First-principles data

| crystal | space group | case | theory | remark | result |
|---|---|---|---|---|---|
| Mg4 S1 Se1 Te2 | I4̄, No. 82 | - | HSE06 hybrid DFT | - | shear modulus (VRH average) 16.19 GPa; VRH-averaged elastic modulus E 43.37 GPa; energy relative to the composition-weighted average of Mg₂SeTe and Mg₂STe in their I4̄2d forms 1.052 meV per atom; Poisson's ratio (Voigt–Reuss–Hill average) 0.340; isotropic aggregate VP 4.455 km s⁻¹; aggregate shear-wave velocity VS 2.195 km s⁻¹ |
| Sc₃Zn₂Ga intermetallic | P3̄m1, No. 164 | (112̄0) surface plane, 7.0 Å film | HSE06 hybrid DFT | - | electronic density of states near the Fermi level (within about 0.2 eV) 0.591 states/eV per atom |
| MgZn3S2Se2 | Pm | - | r2SCAN meta-GGA | - | calculated maximum gap around the Fermi energy 2.401 eV; calculated energy of the lowest unoccupied state relative to the highest occupied state 2.401 eV |
| As1 Ga4 N2 Sb1 | P4̄m2, No. 115 | - | r2SCAN meta-GGA | - | cell length a 3.631 Å; lattice parameter c 10.68 Å |
| AlB3N4 | R3m | (11-20) surface, 5.4 Å film | BEEF-vdW | - | ionization energy 5.71 eV |
| Ta3NbSe8 | R3m | - | vdW-DF2 | doubtful: it includes the strain energy of another functional's geometry | energy relative to the composition-weighted average of TaSe₂ and NbSe₂ in their R3m forms -7.240 meV per atom |
| lithium zinc gallium selenide LiZn₂GaSe₄ | I4̄2m, No. 121 | tin at the gallium position, 1 in 4 | MACE-MPA-0 (machine-learned potential) | - | energy of substitution 1.21 eV |
| Ba2 Mg1 O6 Sb1 | Fm3̄m, No. 225 | - | mBEEF | - | electronic density of states near the Fermi level (within about 0.4 eV) 0.672 states/eV per atom |
| Ti₄AlN₃ MAX phase | - | - | MS1 | doubtful: it includes the strain energy of another functional's geometry | ΔEf -1.51 eV/atom |
| Pd₁₄CuBi intermetallic | Amm2, No. 38 | - | DFT (PBEsol) | - | electronic density of states near the Fermi level (within about 0.4 eV) 1.338 states/eV per atom |
| Y2Ni2Ga | Immm | - | HSE12s | - | calculated band-gap energy 0.00 eV |
| Cu₃Sn intermetallic | P6₃/mmc, No. 194 | nickel at the tin position, 1 in 6 | rMS-RPBEl | doubtful: it includes the strain energy of another functional's geometry | energy of substitution 0.72 eV |
| lithium barium gallium phosphide LiBaGaP₂ | C2/m, No. 12 | (001) surface plane, 8.3 Å film | DFT-LDA | doubtful: it includes the strain energy of another functional's geometry | surface energy 0.59 J m⁻² |
| scandium indium aluminum nitride ScInAl₂N₄ | P3m1, No. 156 | - | r2SCAN meta-GGA | - | cell length a 3.310 Å; lattice parameter c 10.69 Å; mass per unit volume 4.414 g/cm3; mean nearest-neighbour (NN) spacing 1.946 Å; shortest interatomic distance 1.865 Å |
| rubidium vanadium selenide Rb₂VSe₅ | C2, No. 5 | (001) surface plane, 14.8 Å film | HISS | not the ground state | calculated band-gap energy 0.51 eV |
| hafnium chromium aluminum germanide Hf₃CrAl₃Ge₂ | P31m, No. 157 | - | HSE06 hybrid DFT | - | electronic density of states near the Fermi level (within about 0.4 eV) 0.255 states/eV per atom |
| AgZn₇Ga₄ intermetallic | P3̄m1, No. 164 | neutral silver-site vacancy, 48-atom cell | r2SCAN meta-GGA | - | mean outward NN displacement Δr around the defect -0.039 Å; maximum displacement of a host atom from its unrelaxed position 0.079 Å |
| Cd1 Mg1 S1 Se1(010) surface | Pm, No. 6 | 18.7 Å film | DFT-LDA | - | ionization energy 6.08 eV |
| tin sulfide SnS₂ | R3̄m, No. 166 | vanadium at the tin position (site 2 of 2), 1 in 12 | PET-OMat-S+D3(BJ) (machine-learned potential) | - | energy of substitution -0.40 eV |
| calcium titanium fluoride CaTiF₆ | Fm3̄m, No. 225 | - | GLLB-SC | - | calculated band-gap energy 8.25 eV |
| S1 Sb4 Se1 Te4 | Cm, No. 8 | sheet, 2 layers | LAK | doubtful | E_vac − E_CBM 3.88 eV |
| Sr2Mg3GaSn4 | P-4m2 | neutral Ga-on-Sn antisite (site 2 of 3), 30-atom cell | DFT-LDA | doubtful | electronic density of states near the Fermi level (within about 0.4 eV) 0.334 states/eV per atom |
| Ba2CuGa7 | P4mm | neutral Ga vacancy (site 3 of 5), 30-atom cell, from the pure elements | HSE06 hybrid DFT | doubtful: it includes the strain energy of another functional's geometry | ΔEf 1.45 eV |
| As1 Np4 P3 | Im3̄m, No. 229 | - | LDA+SOC | doubtful: it includes the strain energy of another functional's geometry | energy relative to the composition-weighted average of NpAs and NpP in their Pm3̄m forms 14.01 meV per atom |
| TaNi2Al | - | (110) film, about 13 Å thick, with Fe for the outermost Ni | DFT (PBEsol) | - | net magnetization 0.05 Bohr magnetons per atom |
| H1 Hg1 I1 | P1, No. 1 | sheet, 1 layer | r2SCAN+D3(BJ) | - | E_vac − E_CBM 4.28 eV |
| Mo3 Nb1 S4 Se4 | Cm, No. 8 | sheet, 1 layer | r2SCAN+D3(BJ) | - | electronic density of states near the Fermi level (within about 0.2 eV) 0.292 states/eV per atom |
| Au₄Ag₃Al intermetallic | P4/mmm, No. 123 | - | EAM (force field) | doubtful: it relaxed to a cell whose proportions differ from the given one's by over 8% | shear modulus (VRH average) 32.21 GPa; VRH-averaged elastic modulus E 89.28 GPa; C11 197.4 GPa; C12 95.04 GPa; C13 115.2 GPa; C33 140.7 GPa |
| strontium mercury oxide SrHgO₂ | R3̄m, No. 166 | (112̄0) surface plane, 11.5 Å film | DFT (PBEsol) | - | E_vac − E_CBM 2.26 eV |
| nickel platinum fluoride Ni₂PtF₈ | C2/m, No. 12 | (110) surface plane, 10.8 Å film | HISS | not the ground state | net magnetization 0.36 Bohr magnetons per atom |
| GaSnBi intermetallic | - | (110) film, about 12 Å thick, with In for the outermost Ga | vdW-DF | - | WF 3.78 eV |
| half-Heusler VCoGe | - | - | DFT (PBEsol) | - | highest phonon frequency at q = 0 for the cell used in the calculation 315.2 cm-1 |